DFT results

## stack of 5 MoS2 monolayers arranged as AbA BcB AbA BaB AbA, anion positions in capital letters, lowest atomic plane first
HSE06 on r2SCAN+rVV10 geometries results
remark: not checked against measurements
theoretical VBM–CBM gap: 1.5 eV